Simulation summary

1. tetragonal Y$_2$VO$_4$(AsO$_4$) [No. 119]: DFT (r2SCAN) phonon thermal conductivity κ$_{ph}$ in the direction where it is highest, from the Boltzmann equation with r2SCAN at 300 K 11.84 W/(m·K)
2. tetragonal ScTi$_4$Ni$_4$CuGe$_5$ [No. 82], temperature: 300: DFT (r2SCAN) phonon thermal conductivity κ$_{ph}$ in the direction where it is highest, from the Boltzmann equation with r2SCAN at 300 K 16.44 W/(m·K), isotopically pure average lattice thermal conductivity at 300 K (r2SCAN, BTE) 16.63 W/(m·K), Γ$_{4ph}$/Γ$_{total}$ of heat-carrying phonons at 300 K (r2SCAN, BTE) 3.0 %, phonon mean-free-path at a normalised accumulated thermal conductivity of 0.5 at 300 K (Peierls–Boltzmann equation, r²SCAN) 63.5 nm, κ$_L$ along a at 300 K (BTE, r2SCAN) 15.20 W/(m·K), lattice thermal conductivity along the b axis at 300 K (BTE, r2SCAN) 15.20 W/(m·K)
3. KRuO3 [Pm-3m], temperature: 300: DFT (r2SCAN) (remark: without scattering by spins) phonon thermal conductivity κ$_{ph}$ in the direction where it is highest, from the Boltzmann equation with r2SCAN at 300 K 13.57 W/(m·K), isotopically pure average lattice thermal conductivity at 300 K (r2SCAN, BTE) 13.82 W/(m·K), κ$_L$ along a at 300 K (BTE, r2SCAN) 13.57 W/(m·K), lattice thermal conductivity along the b axis at 300 K (BTE, r2SCAN) 13.57 W/(m·K), c-axis κ$_{lat}$ at 300 K from first-principles Boltzmann transport (r²SCAN) 13.57 W/(m·K)
4. MgVS2 [R-3m], temperature: 300: r2SCAN+rVV10 (remark: without scattering by spins) phonon thermal conductivity κ$_{ph}$ in the direction where it is highest, from the Boltzmann equation with r2SCAN at 300 K 12.40 W/(m·K), isotopically pure average lattice thermal conductivity at 300 K (r2SCAN, BTE) 12.67 W/(m·K), κ$_L$ along a at 300 K (BTE, r2SCAN) 12.40 W/(m·K), lattice thermal conductivity along the b axis at 300 K (BTE, r2SCAN) 12.40 W/(m·K), c-axis κ$_{lat}$ at 300 K from first-principles Boltzmann transport (r²SCAN) 12.24 W/(m·K)
5. orthorhombic CaPdO$_3$ [No. 63], temperature: 300: DFT (r2SCAN) phonon thermal conductivity κ$_{ph}$ in the direction where it is highest, from the Boltzmann equation with r2SCAN at 300 K 38.97 W/(m·K), isotopically pure average lattice thermal conductivity at 300 K (r2SCAN, BTE) 24.99 W/(m·K), Γ$_{4ph}$/Γ$_{total}$ of heat-carrying phonons at 300 K (r2SCAN, BTE) 4.6 %, phonon mean-free-path at a normalised accumulated thermal conductivity of 0.5 at 300 K (Peierls–Boltzmann equation, r²SCAN) 38.2 nm, κ$_L$ along a at 300 K (BTE, r2SCAN) 38.97 W/(m·K), lattice thermal conductivity along the b axis at 300 K (BTE, r2SCAN) 12.76 W/(m·K)
6. ScAl3O6 [R3], temperature: 300, grain: 20: DFT (r2SCAN) phonon thermal conductivity κ$_{ph}$ in the direction where it is highest, from the Boltzmann equation with r2SCAN at 300 K 15.08 W/(m·K), isotopically pure average lattice thermal conductivity at 300 K (r2SCAN, BTE) 15.01 W/(m·K), Γ$_{4ph}$/Γ$_{total}$ of heat-carrying phonons at 300 K (r2SCAN, BTE) 2.0 %, phonon mean-free-path at a normalised accumulated thermal conductivity of 0.5 at 300 K (Peierls–Boltzmann equation, r²SCAN) 55.5 nm, κ$_L$ along a at 300 K (BTE, r2SCAN) 15.08 W/(m·K), lattice thermal conductivity along the b axis at 300 K (BTE, r2SCAN) 15.08 W/(m·K)
7. rhombohedral ordered Hg$_{0.5}$Zn$_{0.5}$S [No. 160]: DFT (r2SCAN) phonon thermal conductivity κ$_{ph}$ in the direction where it is highest, from the Boltzmann equation with r2SCAN at 300 K 2.00 W/(m·K)
8. trigonal ordered Ga$_{0.5}$Al$_{0.5}$Ge$_{0.5}$Si$_{0.5}$As [No. 156]: DFT (r2SCAN) phonon thermal conductivity κ$_{ph}$ in the direction where it is highest, from the Boltzmann equation with r2SCAN at 300 K 52.88 W/(m·K)
9. orthorhombic TaCu$_3$Po$_4$ [No. 42]: DFT (r2SCAN) phonon thermal conductivity κ$_{ph}$ in the direction where it is highest, from the Boltzmann equation with r2SCAN at 300 K 1.56 W/(m·K)
10. CuCdBe2AlTe5 [P1], temperature: 300: r2SCAN+rVV10 phonon thermal conductivity κ$_{ph}$ in the direction where it is highest, from the Boltzmann equation with r2SCAN at 300 K 7.47 W/(m·K), isotopically pure average lattice thermal conductivity at 300 K (r2SCAN, BTE) 7.39 W/(m·K), Γ$_{4ph}$/Γ$_{total}$ of heat-carrying phonons at 300 K (r2SCAN, BTE) 10.0 %, phonon mean-free-path at a normalised accumulated thermal conductivity of 0.5 at 300 K (Peierls–Boltzmann equation, r²SCAN) 274.8 nm, κ$_L$ along a at 300 K (BTE, r2SCAN) 7.17 W/(m·K), lattice thermal conductivity along the b axis at 300 K (BTE, r2SCAN) 7.23 W/(m·K)
11. spinel ZnIn$_2$S$_4$, temperature: 300, grain: 20: r2SCAN+rVV10 phonon thermal conductivity κ$_{ph}$ in the direction where it is highest, from the Boltzmann equation with r2SCAN at 300 K 7.24 W/(m·K), isotopically pure average lattice thermal conductivity at 300 K (r2SCAN, BTE) 7.28 W/(m·K), Γ$_{4ph}$/Γ$_{total}$ of heat-carrying phonons at 300 K (r2SCAN, BTE) 9.8 %, phonon mean-free-path at a normalised accumulated thermal conductivity of 0.5 at 300 K (Peierls–Boltzmann equation, r²SCAN) 163.0 nm, κ$_L$ along a at 300 K (BTE, r2SCAN) 7.24 W/(m·K), lattice thermal conductivity along the b axis at 300 K (BTE, r2SCAN) 7.24 W/(m·K)
12. Rb2ZnAlAs2I [I-4m2], temperature: 300: DFT (r2SCAN) phonon thermal conductivity κ$_{ph}$ in the direction where it is highest, from the Boltzmann equation with r2SCAN at 300 K 1.96 W/(m·K), isotopically pure average lattice thermal conductivity at 300 K (r2SCAN, BTE) 1.52 W/(m·K), Γ$_{4ph}$/Γ$_{total}$ of heat-carrying phonons at 300 K (r2SCAN, BTE) 22.2 %, phonon mean-free-path at a normalised accumulated thermal conductivity of 0.5 at 300 K (Peierls–Boltzmann equation, r²SCAN) 7.4 nm, κ$_L$ along a at 300 K (BTE, r2SCAN) 1.96 W/(m·K), lattice thermal conductivity along the b axis at 300 K (BTE, r2SCAN) 1.96 W/(m·K)
13. monoclinic MgZn$_2$Se$_3$ [No. 9]: DFT (r2SCAN) phonon thermal conductivity κ$_{ph}$ in the direction where it is highest, from the Boltzmann equation with r2SCAN at 300 K 12.32 W/(m·K)
14. MgAl$_2$O$_4$ spinel, temperature: 300: DFT (r2SCAN) phonon thermal conductivity κ$_{ph}$ in the direction where it is highest, from the Boltzmann equation with r2SCAN at 300 K 35.80 W/(m·K), isotopically pure average lattice thermal conductivity at 300 K (r2SCAN, BTE) 36.25 W/(m·K), Γ$_{4ph}$/Γ$_{total}$ of heat-carrying phonons at 300 K (r2SCAN, BTE) 2.7 %, phonon mean-free-path at a normalised accumulated thermal conductivity of 0.5 at 300 K (Peierls–Boltzmann equation, r²SCAN) 86.9 nm, κ$_L$ along a at 300 K (BTE, r2SCAN) 35.80 W/(m·K), lattice thermal conductivity along the b axis at 300 K (BTE, r2SCAN) 35.80 W/(m·K) [measured: thermal conductivity = 15.1 W/(m K) (spinel, ceramic)]
15. orthorhombic Be$_2$BO$_2$(BO$_3$) [No. 46]: DFT (r2SCAN) phonon thermal conductivity κ$_{ph}$ in the direction where it is highest, from the Boltzmann equation with r2SCAN at 300 K 28.47 W/(m·K)
16. orthorhombic Na$_2$AuSb [No. 63], temperature: 300: r2SCAN+rVV10 phonon thermal conductivity κ$_{ph}$ in the direction where it is highest, from the Boltzmann equation with r2SCAN at 300 K 1.15 W/(m·K), isotopically pure average lattice thermal conductivity at 300 K (r2SCAN, BTE) 0.93 W/(m·K), Γ$_{4ph}$/Γ$_{total}$ of heat-carrying phonons at 300 K (r2SCAN, BTE) 18.7 %, phonon mean-free-path at a normalised accumulated thermal conductivity of 0.5 at 300 K (Peierls–Boltzmann equation, r²SCAN) 15.5 nm, κ$_L$ along a at 300 K (BTE, r2SCAN) 0.88 W/(m·K), lattice thermal conductivity along the b axis at 300 K (BTE, r2SCAN) 0.75 W/(m·K)
17. orthorhombic Ba$_2$ZrTe$_2$Se$_2$ [No. 55], temperature: 300: r2SCAN+rVV10 phonon thermal conductivity κ$_{ph}$ in the direction where it is highest, from the Boltzmann equation with r2SCAN at 300 K 2.73 W/(m·K), isotopically pure average lattice thermal conductivity at 300 K (r2SCAN, BTE) 2.03 W/(m·K), Γ$_{4ph}$/Γ$_{total}$ of heat-carrying phonons at 300 K (r2SCAN, BTE) 7.2 %, phonon mean-free-path at a normalised accumulated thermal conductivity of 0.5 at 300 K (Peierls–Boltzmann equation, r²SCAN) 22.4 nm, κ$_L$ along a at 300 K (BTE, r2SCAN) 1.64 W/(m·K), lattice thermal conductivity along the b axis at 300 K (BTE, r2SCAN) 1.66 W/(m·K)
18. Cs4Hg3ZnIn2Al2Te12 [C2]: DFT (r2SCAN) phonon thermal conductivity κ$_{ph}$ in the direction where it is highest, from the Boltzmann equation with r2SCAN at 300 K 0.29 W/(m·K)
19. hexagonal AlTa$_3$O$_6$ [No. 182], temperature: 300: DFT (r2SCAN) phonon thermal conductivity κ$_{ph}$ in the direction where it is highest, from the Boltzmann equation with r2SCAN at 300 K 34.65 W/(m·K), isotopically pure average lattice thermal conductivity at 300 K (r2SCAN, BTE) 27.11 W/(m·K), Γ$_{4ph}$/Γ$_{total}$ of heat-carrying phonons at 300 K (r2SCAN, BTE) 1.7 %, phonon mean-free-path at a normalised accumulated thermal conductivity of 0.5 at 300 K (Peierls–Boltzmann equation, r²SCAN) 61.5 nm, κ$_L$ along a at 300 K (BTE, r2SCAN) 34.65 W/(m·K), lattice thermal conductivity along the b axis at 300 K (BTE, r2SCAN) 34.65 W/(m·K)
20. La2Zr2O5S2 [I4/mmm], temperature: 300: DFT (r2SCAN) phonon thermal conductivity κ$_{ph}$ in the direction where it is highest, from the Boltzmann equation with r2SCAN at 300 K 9.45 W/(m·K), isotopically pure average lattice thermal conductivity at 300 K (r2SCAN, BTE) 7.70 W/(m·K), Γ$_{4ph}$/Γ$_{total}$ of heat-carrying phonons at 300 K (r2SCAN, BTE) 5.0 %, phonon mean-free-path at a normalised accumulated thermal conductivity of 0.5 at 300 K (Peierls–Boltzmann equation, r²SCAN) 56.6 nm, κ$_L$ along a at 300 K (BTE, r2SCAN) 9.45 W/(m·K), lattice thermal conductivity along the b axis at 300 K (BTE, r2SCAN) 9.45 W/(m·K)
21. Ba2Ge4Te3Se7 [R32], temperature: 300: r2SCAN+rVV10 phonon thermal conductivity κ$_{ph}$ in the direction where it is highest, from the Boltzmann equation with r2SCAN at 300 K 0.24 W/(m·K), isotopically pure average lattice thermal conductivity at 300 K (r2SCAN, BTE) 0.24 W/(m·K), Γ$_{4ph}$/Γ$_{total}$ of heat-carrying phonons at 300 K (r2SCAN, BTE) 22.1 %, phonon mean-free-path at a normalised accumulated thermal conductivity of 0.5 at 300 K (Peierls–Boltzmann equation, r²SCAN) 2.0 nm, κ$_L$ along a at 300 K (BTE, r2SCAN) 0.24 W/(m·K), lattice thermal conductivity along the b axis at 300 K (BTE, r2SCAN) 0.24 W/(m·K)
22. hexagonal antiperovskite Ba$_3$BiN, temperature: 300: DFT (r2SCAN) phonon thermal conductivity κ$_{ph}$ in the direction where it is highest, from the Boltzmann equation with r2SCAN at 300 K 2.31 W/(m·K), isotopically pure average lattice thermal conductivity at 300 K (r2SCAN, BTE) 1.24 W/(m·K), Γ$_{4ph}$/Γ$_{total}$ of heat-carrying phonons at 300 K (r2SCAN, BTE) 16.0 %, phonon mean-free-path at a normalised accumulated thermal conductivity of 0.5 at 300 K (Peierls–Boltzmann equation, r²SCAN) 6.7 nm, κ$_L$ along a at 300 K (BTE, r2SCAN) 0.71 W/(m·K), lattice thermal conductivity along the b axis at 300 K (BTE, r2SCAN) 0.71 W/(m·K)
23. tetragonal CdInGaSnP$_4$ [No. 82], temperature: 300: r2SCAN+rVV10 phonon thermal conductivity κ$_{ph}$ in the direction where it is highest, from the Boltzmann equation with r2SCAN at 300 K 25.93 W/(m·K), isotopically pure average lattice thermal conductivity at 300 K (r2SCAN, BTE) 26.61 W/(m·K), Γ$_{4ph}$/Γ$_{total}$ of heat-carrying phonons at 300 K (r2SCAN, BTE) 16.9 %, phonon mean-free-path at a normalised accumulated thermal conductivity of 0.5 at 300 K (Peierls–Boltzmann equation, r²SCAN) 399.5 nm, κ$_L$ along a at 300 K (BTE, r2SCAN) 25.93 W/(m·K), lattice thermal conductivity along the b axis at 300 K (BTE, r2SCAN) 25.93 W/(m·K)
24. cubic AcAs [No. 225], temperature: 300: r2SCAN+rVV10 phonon thermal conductivity κ$_{ph}$ in the direction where it is highest, from the Boltzmann equation with r2SCAN at 300 K 11.44 W/(m·K), isotopically pure average lattice thermal conductivity at 300 K (r2SCAN, BTE) 11.44 W/(m·K), Γ$_{4ph}$/Γ$_{total}$ of heat-carrying phonons at 300 K (r2SCAN, BTE) 12.0 %, phonon mean-free-path at a normalised accumulated thermal conductivity of 0.5 at 300 K (Peierls–Boltzmann equation, r²SCAN) 47.9 nm, κ$_L$ along a at 300 K (BTE, r2SCAN) 11.44 W/(m·K), lattice thermal conductivity along the b axis at 300 K (BTE, r2SCAN) 11.44 W/(m·K)